r2SCAN meta-GGA gives the $\mathrm{Ge_{i}}$ defect in Mo$_2$C (Pbcn, #60) a partial charge on germanium from Bader analysis of -0.25 e, a local magnetic moment on Ge of 0 μ_B, a trace of the relaxation volume tensor of 16.2 Å³, a closest Ge-Mo contact of 2.36 Å and a closest Ge-C contact of 2.37 Å.

r2SCAN on r2SCAN+rVV10 geometries predicts that a surface Ge atom (bonded to H and 2 Ge, and to O of the adsorbate; 1.5 Å below the adsorbate-free surface's top heavy atom) beside reacted N2O (split into N2 (with no bond to the surface) and O (on Ge)) on (OH + H)/Ge(100)-(2×1) (one pair per dimer, all OH on one side of the row) (surface coverage 0.78 nm⁻²) (remark: other products may be lower) has a ground-state q$_{Bader}$(Ge) of 0.95 e and an atoms-in-molecules (AIM) charge on Ge with the core vacancy present and its charge counted of 0.81 e.

r2SCAN meta-GGA predicts that Ge diffusion by exchange with a vacancy in AuAl$_2$ (Fm$\bar{3}$m, #225) (on the Al sublattice, in a pair with one Al vacancy) has a Bader charge on Ge in the most stable configuration of 0.18 e, a μ(Ge) in the lowest-energy state of 0 μ_B, a defect-induced volume change upon relaxation, lowest-energy state of -2.0 Å³, a d$_{min}$(Ge-Au) in the lowest-energy configuration of 2.60 Å and a d$_{min}$(Ge-Al) in the lowest-energy configuration of 3.02 Å.

r2SCAN meta-GGA predicts that Ge on Ni's site in NiSi2 (Fm-3m) has a partial charge on germanium from Bader analysis of -0.28 e, a local magnetic moment on Ge of 0 μ_B, a trace of the relaxation volume tensor of 15.9 Å³ and a closest Ge-Si contact of 2.50 Å.

r2SCAN meta-GGA gives $\mathrm{Li_{Al}}$–$\mathrm{Ge_{Al}}$ in AlN (charge -1, atom: Ge with 4 N at 1.82 to 1.90 Å, part of the defect) a Ge Bader charge q (ground state) of 2.02 e.

r2SCAN meta-GGA gives interstitially incorporated Ge in amorphous TaB$_2$ (initially placed in the largest voids and relaxed, averaged over sites) (remark: a learned potential made the glass) a QTAIM charge of Ge at the equilibrium position of -0.21 e, a Bader volume of Ge at rest of 14.4 Å³, a Ge magnetic moment at the energy minimum of 0 μ_B and a shortest interatomic distance from Ge after relaxation of 2.10 Å.

r2SCAN meta-GGA gives migration of the Ge interstitial in Nb$_2$N (P$\bar{3}$1m, #162) a Bader charge on Ge in the most stable configuration of -1.21 e, a μ(Ge) in the lowest-energy state of 0 μ_B, a defect-induced volume change upon relaxation, lowest-energy state of 19.1 Å³, a d$_{min}$(Ge-Nb) in the lowest-energy configuration of 2.38 Å and a d$_{min}$(Ge-N) in the lowest-energy configuration of 2.76 Å.

r2SCAN meta-GGA gives migration of the Ge interstitial in ZrC (Fm$\bar{3}$m, #225) a Bader atomic charge of germanium in the transition-state configuration of 0.43 e, a local magnetic moment on Ge in the transition state of 0 μ_B, a relaxation volume at the saddle point of 22.2 Å³, a minimum Ge-C distance at the transition state of 1.85 Å and a minimum Ge-Zr distance at the transition state of 2.28 Å.

r2SCAN meta-GGA predicts that Ge migration by the vacancy mechanism in NbSi2 (P6222) (on Si's site, paired with a vacancy of Si) has a Bader atomic charge of germanium in the transition-state configuration of -0.51 e, a local magnetic moment on Ge in the transition state of 0 μ_B, a relaxation volume at the saddle point of 2.1 Å³, a minimum Ge-Si distance at the transition state of 2.60 Å and a minimum Ge-Nb distance at the transition state of 2.62 Å.

r2SCAN meta-GGA predicts that Ge on Si's site in Mo3Si (Pm-3n) has a partial charge on germanium from Bader analysis of -0.65 e, a local magnetic moment on Ge of 0 μ_B, a trace of the relaxation volume tensor of 1.8 Å³ and a closest Ge-Mo contact of 2.75 Å.

r2SCAN meta-GGA gives Ge diffusion by exchange with a vacancy in Ru$_2$Al$_3$ (I4/mmm, #139) (on the Al sublattice, in a pair with one Al vacancy) a Bader charge on Ge in the most stable configuration of 0.11 e, a μ(Ge) in the lowest-energy state of 0 μ_B, a defect-induced volume change upon relaxation, lowest-energy state of -6.5 Å³, a d$_{min}$(Ge-Ru) in the lowest-energy configuration of 2.56 Å and a d$_{min}$(Ge-Al) in the lowest-energy configuration of 2.87 Å.

r2SCAN meta-GGA gives interstitially incorporated Ge in amorphous W$_{50}$Si$_{20}$N$_{30}$ (initially placed in the largest voids and relaxed, averaged over sites) (remark: a learned potential made the glass) a QTAIM charge of Ge at the equilibrium position of -0.14 e, a Bader volume of Ge at rest of 15.5 Å³, a Ge magnetic moment at the energy minimum of 0 μ_B and a shortest interatomic distance from Ge after relaxation of 2.38 Å.

r2SCAN meta-GGA gives Ge_Ta substitutional defect in amorphous Ni$_{50}$Ta$_{50}$ (site average) (remark: a learned potential made the glass) a Bader partial charge of germanium of -0.62 e, a QTAIM atomic volume of Ge of 16.5 Å³, a Ge magnetic moment of 0 μ_B and a minimum interatomic distance to Ge of 2.35 Å.